Calculated properties

crystal  functional  remark  energy at the top of the permeation barrier, measured from the gas-phase level [eV]  translocation barrier measured from the physisorption minimum [eV]  barrier from the energy minimum inside the pore to the highest point along the translocation pathway [eV]
atomic helium (one atom) on free-standing pristine ML 1H-MoSe2  rev-vdW-DF2 on r2SCAN+rVV10 geometries  r2SCAN+rVV10 missed its lab check on the few such cases measured; partly strain, at r2SCAN+rVV10's lattice constant  4.55  4.56  0.080